Computed values

SrSiF (space group C2/m) / r2SCAN / hole effective mass (harmonic mean over directions): 1.061 mₑ
2H-VS2 (space group P63/mmc), Sc substituting for V, 1 in 8 / r2SCAN+D3(BJ) / unit cell dimension a: 3.223 Å / lattice constant c: 11.93 Å / average distance from the dopant site to its 6 nearest neighbors: 2.486 Å / relative change in volume per atom: 2.670 %
Pb6S2SeTe3 (space group C2/m), neutral S vacancy, 36-atom cell, from the pure elements / HSE06 (remark: doubtful: it includes the strain energy of another functional's geometry) / E$_f$: 2.28 eV
Ca$_2$MgNi$_2$ intermetallic (space group P4/mbm), neutral point defect V$_{\mathrm{Mg}}$, supercell size: 30 atoms / PBEsol / N(E) within ~0.4 eV of E$_F$: 0.644 states/eV per atom
Ni$_2$Zn$_2$Ge (nickel zinc germanide) (space group P-3m1), (10-10) facet, 10.2 Å thick film / BEEF-vdW / workfunction: 4.54 eV
brucite-type H$_2$CoO$_2$, sheet, 3-layer / r2SCAN / magnetic moment: 0.60 μB per atom
NiV$_2$Se$_6$ (nickel vanadium selenide) (space group C2/m), point defect Sn$_{\mathrm{V}}$, site fraction 1/6 / r2SCAN+rVV10+SOC / N(E) within ~0.4 eV of E$_F$: 0.387 states/eV per atom
RhPtGe (rhodium platinum germanide) (space group F-43m) / PET-OMat-S (machine-learned potential) (remark: without LO-TO splitting) / maximum zone-center phonon frequency (no LO-TO splitting): 235 1/cm